{"formula": "added Y atom in organosilicate glass (SiCOH), methyl-to-silicon ratio 2:3", "case": "q = 0, average of the lowest-energy sites of the cells", "xc": "DFT-r2SCAN", "remark": "this method missed its lab check; the glass is a bond-switching model", "NN distance around Y [Å]": 2.09}
{"formula": "Mo", "sg": "#229", "case": "Y solute substituting for Mo at the screw dislocation with Burgers vector 1/2⟨111⟩, dislocation with b = 1/2⟨111⟩ lying along ⟨111⟩, defect–image distance 8.1 Å along the line", "xc": "DFT-PBEsol", "distance between Y and its closest neighboring atom in the bulk [Å]": 2.79, "Lowdin charge of Y, bulk [e]": -0.48}